r2SCAN+rVV10 predicts that the (001) surface of AlN (space group P4/nmm) has a semilocal electron affinity of 2.71 eV and a semilocal ionisation energy of 6.43 eV. Experiment gives AlN (P63mc) an ionisation energy of 9.5 eV (air-exposed epitaxial film, unchanged after sputter and anneal, synchrotron ARUPS). Experiment gives AlN (phase not stated) an electron affinity of 1.9 eV (clean surface, approximate).

RPBE gives LaOs$_{2}$Si(010) (space group #63) (remark: on the La side of (010), next to La, at a higher saddle than the lowest, with the bond at 1.17 Å) a transition-state energy for splitting N2 in RPBE of 0.19 eV.

r2SCAN+rVV10 gives EuMgHg$_{10}$Se$_{4}$S$_{8}$ (space group #1) (remark: the magnetic order is undecided) a net moment of 0.28 μB per atom.

PBEsol, with faces that a learned potential relaxed and DFT didn't gives pyrochlore La$_{2}$Hf$_{2}$O$_{7}$ a formation energy of a 5 nm particle, from slabs that a learned potential relaxed and DFT didn't of -3.425 eV per atom.

r2SCAN predicts that NaY$_{7}$C$_{4}$ (space group #187) has a volume of 23.6 Å³ per atom.

r2SCAN gives MgBeTe$_{2}$ (space group #122) an energy of formation of -0.72 eV per atom.

the study of adsorption in HSE06 (starting from r2SCAN's structures) predicts that BaSc$_{2}$Te$_{4}$(001) (space group #10) has an adsorption energy of CO by HSE06 of -0.26 eV.

vdW-DF-cx gives CsAlSi$_{3}$P$_{4}$ (space group #11) an energy of formation of -0.37 eV per atom.

r2SCAN predicts that KSc$_{2}$Os (space group #129) has a shear modulus of 11 GPa and a Young's modulus of 28 GPa.

r2SCAN predicts that RbLiNb$_{2}$O$_{4}$ (space group #164) has a volume of 11.5 Å³ per atom.

r2SCAN+rVV10 predicts that InAlSi2Se6 (space group I4/mcm) has a volume of 28.6 Å³ per atom.

r2SCAN gives HfAuIn (space group #186) a calculated band gap of 0.00 eV.

r2SCAN predicts that Sc$_{4}$ZrC$_{4}$(001) (space group #87) has a work function of 3.83 eV.

r2SCAN predicts that CdZnBe$_{2}$O$_{4}$ (space group #7) has a bulk modulus of 166 GPa.

r2SCAN gives Fe2Co (space group I4/mmm) a density of 8.20 g/cm³, an energy above competing phases of -1 meV/atom, a cohesive energy of 4.85 eV/atom and a states at Fermi level of 0.31 per eV per atom.

r2SCAN+U predicts that Cu$_{3}$Mg$_{16}$O$_{19}$ (space group #148) has a calculated band gap of 1.69 eV.